First-principles data

LDA run on YSr2S3 (P-3m1), neutral interstitial xenon, 24-atom host supercell, chemical potentials taken from the elemental phases (remark: doubtful: it includes the strain energy of another functional's geometry) finished: defect formation enthalpy ΔHf = 6.07 eV